Simulation summary

compound	space group	system	functional	remark	ν_res, lowest resonant scattering frequency of phonons, sharp or broad, from phase shifts [THz]
zinc blende BP	F4̄3m, no. 216	O substitutional on P, charge state +1	r2SCAN + T-matrix	not checked against measurements	11